Simulation summary

Q: What does r²SCAN+rVV10 give for PbBeBr4 (space group I4_1/amd)?
A: The theoretical direct band gap is 4.07 eV.

Task: estimate the HSE06 hybrid DFT result for Ga3N2O2F11 (space group P2_1/c).
Answer: theoretical direct band gap 5.35 eV

Task: estimate the HSE06 hybrid DFT result for YBiGaSbO7 (space group Ima2).
Answer: theoretical direct band gap 4.88 eV

Q: What does HSE06 hybrid DFT give for TlCuCd2Sb2Se2S4 (space group I-4)?
A: The theoretical direct band gap is 2.16 eV.

Task: estimate the HSE06+D3 result for InGeSe (space group R-3m).
Answer: theoretical direct band gap 0.84 eV, theoretical E_gap with SO coupling 0.81 eV, calculated density 5.66 g/cm³ and ΔE vs. competing phases 10 meV/atom

Q: What does HSE06 hybrid DFT give for TaPtGa (space group F-43m)?
A: The theoretical direct band gap is 1.65 eV.

Q: What does HSE06 hybrid DFT give for Mg4ThS6 (space group Cmcm)?
A: The theoretical direct band gap is 2.77 eV.

Q: What does HSE06 hybrid DFT give for (ClF2)(AsF6) (space group C2/c)?
A: The theoretical direct band gap is 5.77 eV.

Task: estimate the HSE06 hybrid DFT result for CsGaP (space group P4_2/mcm).
Answer: theoretical direct band gap 1.64 eV

Q: What does HSE06 hybrid DFT give for hexagonal WSi2?
A: The theoretical direct band gap is 1.14 eV.

Q: What does HSE06+D3 give for OF2 (space group Aea2)?
A: The theoretical direct band gap is 6.23 eV, the calculated density is 1.68 g/cm³ and the ΔE vs. competing phases is 76 meV/atom.

Task: estimate the r²SCAN+rVV10 result for AgC2N3 (space group P2_1/m).
Answer: theoretical direct band gap 3.37 eV